Relaxed structures from a DFT study of Ar at the coincidence interface of Mo(110) with TiN(001)

They can include metastable forms and reference structures, such as a clean host or a free molecule. Learned potentials proposed many of the starting structures, and made any amorphous part.

A periodic cell (ArMo69N40Ti40), relaxed in r2SCAN with the first 32 atoms held:
150
Lattice="8.1857 0 0 1.819 10.29 0 0 0 22.2019" pbc="T T T"
N 4.09 0.006 18.455
N 6.087 2.063 18.514
N 3.911 8.24 18.514
N 8.182 0.006 18.633
Ti 6.169 0.065 18.627
Ti 4.034 2.012 18.583
Ti 6.021 4.099 18.626
Ti 3.978 6.204 18.626
Ti 5.964 8.291 18.583
Ti 3.829 10.238 18.627
N 2.019 2.012 18.674
Ti 8.172 2.114 18.725
N 4.009 4.093 18.707
N 8.087 4.115 18.713
Ti 1.993 4.153 18.685
N 1.911 6.188 18.713
N 5.989 6.21 18.707
Ti 8.005 6.15 18.685
Ti 1.826 8.189 18.725
N 7.979 8.291 18.674
Mo 4.085 3.926 20.912
Mo 5.914 6.377 20.912
Mo 2.296 1.406 21.02
Mo 7.702 8.897 21.02
Mo 7.676 1.219 21.227
Mo 5.025 1.287 21.184
Mo 6.89 3.856 21.203
Mo 3.109 6.447 21.203
Mo 4.973 9.016 21.184
Mo 2.322 9.084 21.227
Mo 1.296 3.853 21.275
Mo 8.702 6.45 21.275
Mo 3.196 2.585 1.104
Mo 5.899 2.562 1.095
Mo 2.319 5.128 1.147
Mo 5.015 5.137 1.09
Mo 7.711 5.14 1.148
Mo 4.137 7.708 1.092
Mo 6.84 7.681 1.105
Mo 5.925 10.279 1.06
Mo 1.384 0.027 1.154
Mo 0.478 2.533 1.161
Mo 1.373 7.73 1.17
Mo 8.644 10.238 1.154
Mo 2.323 1.258 3.341
Mo 5.033 1.26 3.343
Mo 1.396 3.834 3.34
Mo 4.14 3.828 3.336
Mo 6.856 3.834 3.342
Mo 3.226 6.404 3.35
Mo 5.933 6.404 3.336
Mo 2.318 8.977 3.35
Mo 5.046 8.964 3.342
Mo 7.749 1.258 3.366
Mo 8.67 6.41 3.358
Mo 7.747 8.98 3.352
Mo 3.225 2.55 5.545
Mo 2.336 5.093 5.537
Mo 7.773 5.098 5.547
Mo 4.15 7.675 5.544
Mo 0.503 2.516 5.568
Mo 5.938 2.528 5.561
Mo 5.061 5.106 5.581
Mo 1.406 7.679 5.553
Mo 6.876 7.673 5.607
Mo 3.244 10.234 5.559
Mo 8.697 10.217 5.581
Mo 5.973 10.256 5.567
Mo 4.996 1.298 7.636
Mo 7.858 1.239 7.738
Mo 1.446 3.772 7.736
Mo 3.2 6.355 7.733
Mo 8.77 6.375 7.747
Mo 2.342 1.23 7.788
Mo 4.188 3.842 7.831
Mo 6.962 3.831 7.811
Mo 5.957 6.332 7.841
Mo 7.781 8.786 7.832
Mo 5.041 8.914 7.818
Mo 2.361 8.971 7.784
Ar 5.999 0.353 9.703
Mo 8.45 2.574 9.923
Mo 3.467 2.437 9.956
Mo 1.811 7.808 9.999
Mo 3.701 10.132 9.961
Mo 5.848 4.179 10.107
Mo 2.056 4.585 10.06
Mo 7.755 6.173 10.103
Mo 4.226 6.328 10.117
Mo 5.919 8.148 10.181
Ti 8.122 0.043 12.14
N 3.986 2.094 12.107
N 8.087 2.107 12.074
N 1.808 8.272 12.137
N 1.985 0.04 12.168
Ti 4.045 0.055 12.186
Ti 1.938 2.094 12.165
Ti 6.045 2.09 12.205
Ti 3.95 4.172 12.217
Ti 8.06 4.163 12.206
Ti 1.868 6.233 12.238
Ti 3.855 8.279 12.203
Ti 7.969 8.281 12.248
N 6.091 0.035 12.267
N 6.006 4.139 12.256
N 1.91 4.193 12.258
N 3.931 6.223 12.287
Ti 5.973 6.194 12.272
N 8.005 6.209 12.271
N 5.917 8.283 12.262
Ti 2.004 0.035 14.29
N 4.05 0.035 14.273
N 8.155 0.032 14.281
N 1.966 2.09 14.316
Ti 4.006 2.09 14.291
N 6.062 2.094 14.284
Ti 8.112 2.088 14.279
Ti 6.013 4.136 14.345
Ti 1.828 8.27 14.292
N 3.876 8.266 14.318
Ti 5.926 8.274 14.323
Ti 6.112 0.034 14.359
Ti 1.926 4.15 14.37
N 3.968 4.144 14.362
N 8.063 4.141 14.351
N 1.878 6.208 14.373
Ti 3.925 6.202 14.372
N 5.972 6.203 14.386
Ti 8.02 6.194 14.37
N 7.972 8.258 14.351
Ti 4.076 0.021 16.439
Ti 6.088 2.065 16.447
N 2.024 0.02 16.453
N 6.128 0.018 16.483
Ti 8.169 0.022 16.489
Ti 1.972 2.069 16.507
N 4.025 2.076 16.456
N 8.129 2.071 16.484
N 1.935 4.13 16.53
Ti 3.979 4.126 16.538
N 6.034 4.135 16.498
Ti 8.085 4.116 16.511
Ti 1.883 6.198 16.524
N 3.935 6.191 16.51
Ti 5.992 6.197 16.545
N 8.035 6.192 16.537
N 1.844 8.254 16.491
Ti 3.877 8.259 16.463
N 5.941 8.251 16.469
Ti 7.999 8.26 16.506

A periodic cell (ArMo69N40Ti40), relaxed in r2SCAN with the first 32 atoms held:
150
Lattice="8.1857 0 0 1.819 10.29 0 0 0 22.2019" pbc="T T T"
N 4.09 0.006 18.455
N 6.087 2.063 18.514
N 3.911 8.24 18.514
N 8.182 0.006 18.633
Ti 6.169 0.065 18.627
Ti 4.034 2.012 18.583
Ti 6.021 4.099 18.626
Ti 3.978 6.204 18.626
Ti 5.964 8.291 18.583
Ti 3.829 10.238 18.627
N 2.019 2.012 18.674
Ti 8.172 2.114 18.725
N 4.009 4.093 18.707
N 8.087 4.115 18.713
Ti 1.993 4.153 18.685
N 1.911 6.188 18.713
N 5.989 6.21 18.707
Ti 8.005 6.15 18.685
Ti 1.826 8.189 18.725
N 7.979 8.291 18.674
Mo 4.085 3.926 20.912
Mo 5.914 6.377 20.912
Mo 2.296 1.406 21.02
Mo 7.702 8.897 21.02
Mo 7.676 1.219 21.227
Mo 5.025 1.287 21.184
Mo 6.89 3.856 21.203
Mo 3.109 6.447 21.203
Mo 4.973 9.016 21.184
Mo 2.322 9.084 21.227
Mo 1.296 3.853 21.275
Mo 8.702 6.45 21.275
Mo 4.1 0.018 1.057
Mo 3.185 2.623 1.104
Mo 5.883 2.595 1.092
Mo 2.312 5.163 1.146
Mo 5.01 5.164 1.086
Mo 7.703 5.17 1.149
Mo 4.125 7.736 1.092
Mo 6.829 7.712 1.106
Mo 8.639 10.27 1.149
Mo 1.379 0.06 1.152
Mo 0.465 2.571 1.17
Mo 9.546 7.763 1.166
Mo 2.308 1.316 3.331
Mo 5.017 1.327 3.335
Mo 7.727 1.325 3.342
Mo 4.11 3.89 3.338
Mo 3.208 6.452 3.348
Mo 8.654 6.465 3.348
Mo 5.022 9.034 3.34
Mo 7.724 9.037 3.349
Mo 1.377 3.891 3.357
Mo 6.82 3.897 3.352
Mo 5.915 6.467 3.351
Mo 2.299 9.037 3.351
Mo 1.372 0.067 5.532
Mo 0.485 2.612 5.54
Mo 2.304 5.196 5.549
Mo 4.101 0.047 5.555
Mo 6.831 0.04 5.569
Mo 3.215 2.627 5.58
Mo 5.923 2.619 5.552
Mo 5.028 5.196 5.614
Mo 7.746 5.193 5.552
Mo 6.856 7.734 5.576
Mo 1.384 7.756 5.555
Mo 4.125 7.781 5.556
Mo 4.951 9.111 7.605
Mo 7.774 1.337 7.733
Mo 1.36 3.881 7.745
Mo 7.825 9.077 7.742
Mo 2.331 1.359 7.788
Mo 6.915 3.928 7.751
Mo 5.912 6.339 7.81
Mo 3.158 6.477 7.786
Mo 8.698 6.523 7.783
Mo 2.299 9.091 7.792
Mo 5.07 1.389 7.856
Mo 4.092 3.914 7.859
Ar 6.025 8.419 9.716
Mo 6.547 0.293 9.911
Mo 1.574 0.138 9.968
Mo 8.369 2.356 10.017
Mo 8.011 5.613 10.04
Mo 1.772 7.875 9.983
Mo 3.79 2.03 10.06
Mo 5.824 4.064 10.112
Mo 2.2 4.398 10.126
Mo 4.05 6.021 10.19
N 3.832 10.261 12.118
N 7.938 10.268 12.062
N 4.027 2.026 12.216
Ti 6.083 2.035 12.157
Ti 1.989 2.069 12.173
N 8.133 2.071 12.216
Ti 8.086 4.105 12.245
Ti 1.884 6.173 12.245
N 8.02 6.154 12.17
N 1.839 8.207 12.186
Ti 3.9 8.212 12.217
Ti 7.973 8.211 12.178
Ti 5.887 10.264 12.163
Ti 9.978 10.26 12.152
N 1.959 4.116 12.292
Ti 3.997 4.08 12.282
N 6.036 4.08 12.259
N 3.953 6.163 12.285
Ti 6.006 6.165 12.287
N 5.938 8.21 12.286
N 1.987 2.045 14.336
Ti 4.032 2.036 14.312
N 6.084 2.04 14.297
Ti 8.134 2.049 14.33
Ti 8.035 6.168 14.338
Ti 1.845 8.225 14.309
N 3.889 8.226 14.305
N 7.996 8.223 14.31
Ti 3.846 10.281 14.27
N 5.899 10.284 14.255
Ti 7.949 10.282 14.264
N 9.992 10.28 14.297
Ti 1.948 4.105 14.382
N 3.992 4.106 14.387
Ti 6.039 4.09 14.353
N 8.084 4.111 14.37
N 1.897 6.165 14.368
Ti 3.947 6.172 14.358
N 5.991 6.158 14.376
Ti 5.947 8.226 14.375
Ti 5.905 10.287 16.434
N 7.957 10.288 16.448
N 2.032 0 16.453
Ti 1.984 2.048 16.52
Ti 6.097 2.042 16.462
N 4.038 2.054 16.458
N 8.136 2.05 16.495
N 1.945 4.112 16.541
Ti 3.99 4.109 16.539
N 6.045 4.113 16.506
Ti 8.094 4.102 16.519
Ti 1.892 6.183 16.516
N 3.945 6.172 16.51
Ti 6.003 6.178 16.527
N 8.044 6.175 16.528
N 1.852 8.236 16.489
Ti 3.893 8.241 16.459
N 5.952 8.233 16.486
Ti 8.006 8.242 16.506
Ti 9.995 10.289 16.487

A periodic cell (ArMo69N40Ti40), relaxed in r2SCAN with the first 32 atoms held:
150
Lattice="8.1857 0 0 1.819 10.29 0 0 0 22.2019" pbc="T T T"
N 4.09 0.006 18.455
N 6.087 2.063 18.514
N 3.911 8.24 18.514
N 8.182 0.006 18.633
Ti 6.169 0.065 18.627
Ti 4.034 2.012 18.583
Ti 6.021 4.099 18.626
Ti 3.978 6.204 18.626
Ti 5.964 8.291 18.583
Ti 3.829 10.238 18.627
N 2.019 2.012 18.674
Ti 8.172 2.114 18.725
N 4.009 4.093 18.707
N 8.087 4.115 18.713
Ti 1.993 4.153 18.685
N 1.911 6.188 18.713
N 5.989 6.21 18.707
Ti 8.005 6.15 18.685
Ti 1.826 8.189 18.725
N 7.979 8.291 18.674
Mo 4.085 3.926 20.912
Mo 5.914 6.377 20.912
Mo 2.296 1.406 21.02
Mo 7.702 8.897 21.02
Mo 7.676 1.219 21.227
Mo 5.025 1.287 21.184
Mo 6.89 3.856 21.203
Mo 3.109 6.447 21.203
Mo 4.973 9.016 21.184
Mo 2.322 9.084 21.227
Mo 1.296 3.853 21.275
Mo 8.702 6.45 21.275
Mo 4.074 0.019 1.057
Mo 1.352 0.057 1.149
Mo 3.157 2.616 1.108
Mo 5.863 2.596 1.091
Mo 2.283 5.158 1.145
Mo 4.98 5.162 1.087
Mo 7.676 5.172 1.142
Mo 4.1 7.734 1.096
Mo 6.802 7.71 1.104
Mo 8.623 2.567 1.163
Mo 9.52 7.761 1.163
Mo 8.61 10.27 1.152
Mo 2.251 1.318 3.329
Mo 4.947 1.318 3.342
Mo 7.68 1.312 3.347
Mo 4.059 3.891 3.34
Mo 6.77 3.882 3.337
Mo 3.149 6.46 3.345
Mo 5.867 6.459 3.34
Mo 4.96 9.034 3.34
Mo 7.673 9.036 3.338
Mo 1.315 3.888 3.352
Mo 8.601 6.46 3.356
Mo 2.24 9.031 3.356
Mo 4.028 0.04 5.536
Mo 5.856 2.61 5.54
Mo 8.593 2.606 5.55
Mo 4.04 7.74 5.547
Mo 6.742 0.04 5.554
Mo 1.303 0.052 5.556
Mo 3.119 2.612 5.575
Mo 2.241 5.183 5.568
Mo 4.946 5.182 5.575
Mo 7.669 5.194 5.562
Mo 6.74 7.759 5.568
Mo 9.485 7.776 5.559
Mo 6.818 3.865 7.716
Mo 3.103 6.39 7.748
Mo 8.523 6.461 7.696
Mo 2.153 9.12 7.658
Mo 7.651 1.291 7.79
Mo 2.223 1.404 7.787
Mo 4.944 1.367 7.788
Mo 1.243 3.895 7.785
Mo 4.046 3.917 7.821
Mo 5.818 6.474 7.815
Mo 4.89 9.044 7.768
Mo 7.585 9.05 7.8
Ar 2.069 7.842 9.759
Mo 7.762 5.546 9.935
Mo 6.199 0.263 9.965
Mo 8.355 2.327 10.034
Mo 6.117 8.25 10.005
Mo 2.125 0.092 10.074
Mo 3.846 1.928 10.132
Mo 5.779 3.912 10.078
Mo 2.319 4.184 10.109
Mo 4.354 6.01 10.116
N 8.101 6.148 12.101
N 8.013 10.269 12.147
Ti 6.134 2.023 12.191
Ti 2.021 2.059 12.212
N 8.18 2.053 12.206
Ti 8.137 4.097 12.191
Ti 6.072 6.143 12.198
N 4.009 6.17 12.217
Ti 3.959 8.207 12.228
N 6.02 8.207 12.206
Ti 8.064 8.203 12.154
Ti 5.969 10.245 12.153
Ti 1.856 10.273 12.208
N 3.893 10.269 12.191
N 4.074 2.017 12.261
N 1.998 4.114 12.266
Ti 4.037 4.084 12.26
N 6.08 4.064 12.275
Ti 1.935 6.168 12.258
N 1.909 8.219 12.295
Ti 4.072 2.039 14.332
N 6.123 2.041 14.315
Ti 8.167 2.057 14.322
N 1.938 6.16 14.345
Ti 3.99 6.168 14.329
N 6.034 6.161 14.348
Ti 8.075 6.161 14.337
N 3.947 8.222 14.304
Ti 5.996 8.22 14.312
N 8.032 8.218 14.306
N 1.846 10.287 14.316
Ti 3.889 10.273 14.292
N 5.943 10.273 14.282
Ti 7.993 10.274 14.286
N 2.026 2.047 14.352
Ti 1.984 4.108 14.364
N 4.028 4.106 14.379
Ti 6.076 4.097 14.376
N 8.122 4.11 14.351
Ti 1.887 8.225 14.377
Ti 5.923 10.288 16.445
Ti 2.002 2.049 16.521
Ti 6.118 2.049 16.467
N 4.057 2.053 16.467
N 8.155 2.055 16.497
N 1.964 4.112 16.533
Ti 4.008 4.11 16.539
N 6.064 4.115 16.507
Ti 8.113 4.11 16.513
Ti 1.915 6.182 16.493
N 3.969 6.168 16.5
Ti 6.023 6.177 16.534
N 8.062 6.174 16.523
N 1.87 8.233 16.528
Ti 3.91 8.237 16.454
N 5.972 8.23 16.457
Ti 8.024 8.236 16.508
Ti 1.831 10.286 16.483
N 3.874 10.289 16.463
N 7.974 10.287 16.457

A periodic cell (ArMo69N40Ti40), relaxed in r2SCAN with the first 32 atoms held:
150
Lattice="8.1857 0 0 1.819 10.29 0 0 0 22.2019" pbc="T T T"
N 4.09 0.006 18.455
N 6.087 2.063 18.514
N 3.911 8.24 18.514
N 8.182 0.006 18.633
Ti 6.169 0.065 18.627
Ti 4.034 2.012 18.583
Ti 6.021 4.099 18.626
Ti 3.978 6.204 18.626
Ti 5.964 8.291 18.583
Ti 3.829 10.238 18.627
N 2.019 2.012 18.674
Ti 8.172 2.114 18.725
N 4.009 4.093 18.707
N 8.087 4.115 18.713
Ti 1.993 4.153 18.685
N 1.911 6.188 18.713
N 5.989 6.21 18.707
Ti 8.005 6.15 18.685
Ti 1.826 8.189 18.725
N 7.979 8.291 18.674
Mo 4.085 3.926 20.912
Mo 5.914 6.377 20.912
Mo 2.296 1.406 21.02
Mo 7.702 8.897 21.02
Mo 7.676 1.219 21.227
Mo 5.025 1.287 21.184
Mo 6.89 3.856 21.203
Mo 3.109 6.447 21.203
Mo 4.973 9.016 21.184
Mo 2.322 9.084 21.227
Mo 1.296 3.853 21.275
Mo 8.702 6.45 21.275
Mo 5.878 2.541 1.092
Mo 3.172 2.562 1.102
Mo 2.303 5.102 1.144
Mo 4.997 5.109 1.087
Mo 7.694 5.117 1.145
Mo 4.118 7.682 1.091
Mo 6.817 7.655 1.099
Mo 8.624 10.209 1.147
Mo 5.909 10.256 1.056
Mo 1.366 0 1.158
Mo 0.453 2.509 1.162
Mo 9.541 7.704 1.166
Mo 2.289 1.201 3.329
Mo 4.989 1.205 3.336
Mo 7.709 1.213 3.345
Mo 1.36 3.778 3.349
Mo 4.099 3.781 3.343
Mo 6.808 3.782 3.337
Mo 3.184 6.356 3.336
Mo 5.902 6.358 3.345
Mo 5.009 8.92 3.346
Mo 7.712 8.93 3.335
Mo 8.633 6.364 3.351
Mo 2.278 8.929 3.353
Mo 0.464 2.437 5.528
Mo 2.279 5.029 5.548
Mo 7.717 5.006 5.546
Mo 4.083 7.607 5.545
Mo 3.168 10.178 5.544
Mo 5.913 10.164 5.55
Mo 3.188 2.462 5.567
Mo 5.912 2.454 5.553
Mo 4.983 5.048 5.561
Mo 1.343 7.598 5.551
Mo 6.81 7.592 5.608
Mo 8.623 10.16 5.578
Mo 6.888 3.679 7.606
Mo 2.265 1.115 7.719
Mo 4.017 3.695 7.745
Mo 4.984 1.115 7.829
Mo 7.698 1.11 7.789
Mo 1.349 3.648 7.794
Mo 3.146 6.227 7.755
Mo 8.704 6.27 7.75
Mo 5.922 6.379 7.767
Mo 4.934 8.829 7.769
Mo 2.272 8.886 7.765
Mo 7.732 8.823 7.865
Ar 5.857 4.033 9.79
Mo 3.557 1.965 9.919
Mo 6.386 0.105 9.976
Mo 8.542 2.14 9.99
Mo 1.999 4.656 10.025
Mo 3.574 10.194 9.998
Mo 3.996 6.704 10.099
Mo 1.685 7.926 10.091
Mo 6.073 8.321 10.129
Mo 7.846 6.401 10.169
Ti 4.08 0.101 12.118
N 4.037 2.153 12.073
N 8.139 2.159 12.138
N 2.023 0.066 12.191
N 6.137 0.092 12.171
Ti 8.168 0.067 12.152
Ti 6.089 2.15 12.188
Ti 1.995 2.167 12.151
N 1.945 4.215 12.225
Ti 3.998 4.2 12.211
N 3.956 6.255 12.216
N 1.831 8.299 12.241
Ti 3.888 8.319 12.235
N 5.94 8.337 12.248
N 6.037 4.198 12.333
Ti 8.073 4.206 12.256
Ti 1.897 6.24 12.264
Ti 5.975 6.229 12.316
N 8.019 6.25 12.28
Ti 7.984 8.33 12.254
Ti 2.03 0.062 14.309
N 4.083 0.07 14.266
Ti 6.135 0.067 14.291
N 8.176 0.064 14.309
N 1.99 2.119 14.314
Ti 4.035 2.115 14.286
N 6.085 2.111 14.276
Ti 8.133 2.116 14.281
N 3.985 4.17 14.342
Ti 3.946 6.225 14.348
Ti 1.845 8.298 14.341
N 3.897 8.287 14.331
Ti 5.947 8.311 14.328
Ti 1.948 4.17 14.351
Ti 6.038 4.166 14.41
N 8.091 4.171 14.358
N 1.898 6.233 14.377
N 5.992 6.236 14.389
Ti 8.034 6.227 14.369
N 7.99 8.291 14.363
Ti 4.084 0.038 16.443
Ti 6.096 2.082 16.449
N 2.035 0.034 16.457
N 6.137 0.033 16.452
Ti 8.181 0.036 16.499
Ti 1.986 2.082 16.511
N 4.037 2.087 16.453
N 8.139 2.086 16.489
N 1.947 4.143 16.524
Ti 3.987 4.136 16.532
N 6.043 4.146 16.528
Ti 8.097 4.133 16.509
Ti 1.897 6.213 16.521
N 3.945 6.203 16.506
Ti 5.998 6.209 16.529
N 8.044 6.206 16.541
N 1.853 8.268 16.506
Ti 3.891 8.273 16.465
N 5.951 8.268 16.469
Ti 8.008 8.273 16.513

A periodic cell (ArMo70N40Ti40), relaxed in r2SCAN with the first 32 atoms held:
151
Lattice="8.1857 0 0 1.819 10.29 0 0 0 22.2019" pbc="T T T"
N 4.09 0.006 18.455
N 6.087 2.063 18.514
N 3.911 8.24 18.514
N 8.182 0.006 18.633
Ti 6.169 0.065 18.627
Ti 4.034 2.012 18.583
Ti 6.021 4.099 18.626
Ti 3.978 6.204 18.626
Ti 5.964 8.291 18.583
Ti 3.829 10.238 18.627
N 2.019 2.012 18.674
Ti 8.172 2.114 18.725
N 4.009 4.093 18.707
N 8.087 4.115 18.713
Ti 1.993 4.153 18.685
N 1.911 6.188 18.713
N 5.989 6.21 18.707
Ti 8.005 6.15 18.685
Ti 1.826 8.189 18.725
N 7.979 8.291 18.674
Mo 4.085 3.926 20.912
Mo 5.914 6.377 20.912
Mo 2.296 1.406 21.02
Mo 7.702 8.897 21.02
Mo 7.676 1.219 21.227
Mo 5.025 1.287 21.184
Mo 6.89 3.856 21.203
Mo 3.109 6.447 21.203
Mo 4.973 9.016 21.184
Mo 2.322 9.084 21.227
Mo 1.296 3.853 21.275
Mo 8.702 6.45 21.275
Mo 4.09 0.006 1.048
Mo 1.367 0.046 1.145
Mo 3.176 2.607 1.098
Mo 5.878 2.582 1.085
Mo 2.305 5.147 1.144
Mo 4.999 5.151 1.076
Mo 7.693 5.155 1.145
Mo 4.12 7.721 1.087
Mo 6.822 7.695 1.097
Mo 8.631 10.255 1.144
Mo 0.46 2.555 1.158
Mo 9.537 7.747 1.159
Mo 2.291 1.29 3.321
Mo 4.992 1.296 3.324
Mo 7.708 1.3 3.341
Mo 1.358 3.865 3.342
Mo 4.101 3.865 3.333
Mo 6.814 3.871 3.328
Mo 3.186 6.431 3.328
Mo 5.896 6.438 3.333
Mo 8.64 6.437 3.342
Mo 2.292 9.002 3.34
Mo 5.006 9.005 3.323
Mo 7.707 9.014 3.322
Mo 1.351 0.013 5.516
Mo 6.828 0 5.515
Mo 0.461 2.582 5.535
Mo 3.174 2.596 5.536
Mo 7.715 5.146 5.546
Mo 2.283 5.155 5.547
Mo 6.824 7.705 5.535
Mo 9.536 7.719 5.534
Mo 4.09 0.006 5.553
Mo 5.884 2.566 5.557
Mo 4.999 5.15 5.564
Mo 4.115 7.734 5.556
Mo 2.242 1.3 7.708
Mo 7.704 1.285 7.727
Mo 5.042 1.375 7.689
Mo 4.954 8.923 7.687
Mo 2.296 9.017 7.726
Mo 7.758 9.002 7.708
Mo 1.344 3.821 7.769
Mo 4.125 3.89 7.82
Mo 6.904 3.911 7.755
Mo 3.096 6.389 7.754
Mo 5.875 6.411 7.82
Mo 8.656 6.481 7.768
Mo 1.377 0.134 9.903
Mo 3.373 2.504 9.861
Mo 6.633 7.795 9.859
Mo 8.622 10.166 9.905
Ar 4.085 0.002 10.035
Mo 8.289 2.438 9.973
Mo 1.71 7.863 9.971
Mo 5.82 4.124 10.12
Mo 2.108 4.536 10.122
Mo 7.896 5.763 10.12
Mo 4.179 6.18 10.121
N 2.049 0.007 12.079
N 6.13 0.006 12.078
N 4.011 2.052 12.127
N 5.988 8.251 12.129
Ti 8.182 0.007 12.213
Ti 6.079 2.05 12.153
Ti 1.968 2.069 12.201
N 8.122 2.085 12.201
Ti 3.985 4.122 12.249
Ti 6.015 6.18 12.246
N 1.877 8.218 12.201
Ti 8.03 8.233 12.203
Ti 3.919 8.254 12.155
N 6.026 4.101 12.263
Ti 8.085 4.105 12.29
N 1.944 4.152 12.28
Ti 1.914 6.199 12.29
N 3.973 6.201 12.262
N 8.056 6.151 12.279
Ti 4.09 0.006 12.419
Ti 2.031 0.007 14.302
Ti 6.148 0.005 14.299
N 8.182 0.006 14.324
N 1.992 2.066 14.347
Ti 4.033 2.071 14.336
N 6.087 2.063 14.3
Ti 8.13 2.067 14.327
Ti 1.868 8.236 14.329
N 3.911 8.239 14.301
Ti 5.965 8.231 14.336
N 8.006 8.237 14.347
N 4.09 0.006 14.369
Ti 1.953 4.125 14.378
N 3.995 4.126 14.372
Ti 6.035 4.113 14.35
N 8.088 4.121 14.387
N 1.91 6.181 14.387
Ti 3.963 6.19 14.351
N 6.003 6.177 14.372
Ti 8.044 6.178 14.377
Ti 4.089 0.007 16.414
N 2.032 0.007 16.468
N 6.146 0.006 16.467
Ti 8.182 0.006 16.482
Ti 1.988 2.057 16.522
N 4.04 2.068 16.473
Ti 6.099 2.057 16.468
N 8.139 2.06 16.499
N 1.949 4.12 16.543
Ti 3.994 4.119 16.542
N 6.047 4.123 16.504
Ti 8.096 4.11 16.52
Ti 1.901 6.193 16.52
N 3.951 6.18 16.504
Ti 6.005 6.184 16.544
N 8.049 6.183 16.543
N 1.859 8.243 16.5
Ti 3.899 8.246 16.467
N 5.958 8.234 16.472
Ti 8.01 8.245 16.522

A periodic cell (ArMo69N40Ti40), relaxed in r2SCAN with the first 32 atoms held:
150
Lattice="8.1857 0 0 1.819 10.29 0 0 0 22.2019" pbc="T T T"
N 4.09 0.006 18.455
N 6.087 2.063 18.514
N 3.911 8.24 18.514
N 8.182 0.006 18.633
Ti 6.169 0.065 18.627
Ti 4.034 2.012 18.583
Ti 6.021 4.099 18.626
Ti 3.978 6.204 18.626
Ti 5.964 8.291 18.583
Ti 3.829 10.238 18.627
N 2.019 2.012 18.674
Ti 8.172 2.114 18.725
N 4.009 4.093 18.707
N 8.087 4.115 18.713
Ti 1.993 4.153 18.685
N 1.911 6.188 18.713
N 5.989 6.21 18.707
Ti 8.005 6.15 18.685
Ti 1.826 8.189 18.725
N 7.979 8.291 18.674
Mo 4.085 3.926 20.912
Mo 5.914 6.377 20.912
Mo 2.296 1.406 21.02
Mo 7.702 8.897 21.02
Mo 7.676 1.219 21.227
Mo 5.025 1.287 21.184
Mo 6.89 3.856 21.203
Mo 3.109 6.447 21.203
Mo 4.973 9.016 21.184
Mo 2.322 9.084 21.227
Mo 1.296 3.853 21.275
Mo 8.702 6.45 21.275
Mo 3.179 2.586 1.11
Mo 5.881 2.559 1.103
Mo 2.306 5.125 1.146
Mo 5.006 5.129 1.096
Mo 4.12 7.704 1.097
Mo 6.82 7.68 1.11
Mo 5.913 10.281 1.068
Mo 1.375 0.025 1.16
Mo 0.455 2.534 1.172
Mo 7.698 5.139 1.151
Mo 9.541 7.729 1.169
Mo 8.631 10.236 1.155
Mo 2.292 1.26 3.342
Mo 3.198 6.406 3.344
Mo 7.721 8.975 3.348
Mo 5.001 1.259 3.352
Mo 7.721 1.254 3.358
Mo 1.371 3.82 3.366
Mo 4.101 3.83 3.351
Mo 6.808 3.82 3.368
Mo 5.908 6.4 3.354
Mo 8.64 6.395 3.353
Mo 2.286 8.981 3.367
Mo 5.022 8.98 3.362
Mo 1.365 7.666 5.549
Mo 0.463 2.526 5.553
Mo 3.215 2.514 5.588
Mo 5.917 2.528 5.574
Mo 2.29 5.097 5.557
Mo 5.014 5.096 5.596
Mo 7.734 5.11 5.556
Mo 4.105 7.648 5.553
Mo 6.818 7.666 5.586
Mo 3.198 10.232 5.554
Mo 5.906 10.241 5.569
Mo 8.616 10.25 5.582
Mo 2.202 1.238 7.774
Mo 7.814 1.185 7.772
Mo 1.387 3.762 7.776
Mo 6.945 3.853 7.781
Mo 3.136 6.346 7.757
Mo 5.931 6.35 7.848
Mo 8.685 6.402 7.761
Mo 4.918 8.844 7.821
Mo 7.731 8.844 7.783
Mo 2.268 8.961 7.758
Mo 4.116 3.916 7.853
Ar 5.046 1.168 8.567
Mo 3.349 2.477 9.961
Mo 8.278 2.46 9.988
Mo 1.666 7.925 10.038
Mo 3.654 10.098 9.954
Mo 8.543 10.094 9.989
Mo 5.878 4.223 10.124
Mo 2.025 4.624 10.087
Mo 7.781 5.981 10.128
Mo 4.216 6.301 10.108
Mo 6.13 8.251 10.079
Ti 4.07 0.05 12.039
Ti 0.008 0.027 12.116
N 6.137 0.049 12.125
Ti 1.967 2.114 12.124
N 4.022 2.087 12.112
Ti 6.083 2.093 12.095
N 2.031 0.037 12.163
N 8.128 2.103 12.179
Ti 3.961 4.17 12.198
Ti 8.08 4.15 12.21
N 1.862 8.239 12.234
Ti 7.998 8.245 12.17
Ti 3.9 8.273 12.156
N 5.959 8.286 12.23
N 6.014 4.139 12.266
N 1.919 4.19 12.283
Ti 1.892 6.219 12.298
N 3.948 6.231 12.268
Ti 5.985 6.215 12.258
N 8.02 6.2 12.292
N 4.081 0.036 14.229
Ti 2.037 0.03 14.278
Ti 6.128 0.039 14.267
N 8.172 0.031 14.293
N 1.991 2.086 14.314
Ti 4.033 2.079 14.294
N 6.083 2.084 14.259
Ti 8.13 2.084 14.294
Ti 6.029 4.126 14.347
Ti 1.851 8.265 14.344
N 3.902 8.266 14.305
Ti 5.952 8.285 14.312
N 7.995 8.266 14.332
Ti 1.943 4.146 14.382
N 3.986 4.142 14.354
N 8.078 4.143 14.362
N 1.897 6.202 14.384
Ti 3.953 6.208 14.363
N 5.99 6.203 14.373
Ti 8.026 6.2 14.38
N 2.036 0.019 16.446
Ti 4.087 0.021 16.439
N 6.136 0.019 16.443
N 4.039 2.072 16.449
Ti 8.177 0.022 16.486
Ti 1.987 2.064 16.504
Ti 6.095 2.062 16.453
N 8.136 2.07 16.484
N 1.945 4.128 16.539
Ti 3.99 4.121 16.533
N 6.043 4.132 16.497
Ti 8.092 4.117 16.516
Ti 1.895 6.201 16.508
N 3.946 6.189 16.507
Ti 6.001 6.198 16.537
N 8.044 6.195 16.541
N 1.854 8.257 16.503
Ti 3.894 8.264 16.462
N 5.951 8.255 16.456
Ti 8.006 8.266 16.513
